HSE06 predicts that Ge2 Hf1 O8 Ti1 (Imm2) ((001) biaxial strain, ε = +1.5%) has a unit-cell parameter a of 6.479 Å, a b lattice parameter of 6.582 Å, a cell length c of 5.944 Å, a mass per unit volume of 6.546 g cm⁻³, an average nearest-neighbor distance of 1.903 Å and a shortest center-to-vertex distance in the Ge coordination polyhedron of 1.861 Å.